Computed values

At the DFT (r2SCAN) level, Sr6PN2F3 in C2/m shows a volume of 22 Å³ per atom. At the DFT (r2SCAN) level, Cu8Ag in I4/mmm shows a volume of 12 Å³ per atom. At the r2SCAN+rVV10 level, Fr2LiYI6 in Fm-3m shows a volume of 42 Å³ per atom. According to r2SCAN+rVV10, MoBr6 in R-3 has a volume of 29 Å³ per atom. According to r2SCAN+U, Ba2MnTaO6 in I4/mmm has a volume of 13 Å³ per atom. At the r2SCAN+U+rVV10 level, SnCrRbCl6 in P312 shows a volume of 31 Å³ per atom. At the DFT (r2SCAN) level, Al5Si in Cmmm shows a volume of 16 Å³ per atom. At the DFT (r2SCAN) level, Zn2Pd3Sc4 in C2/m shows a volume of 18 Å³ per atom.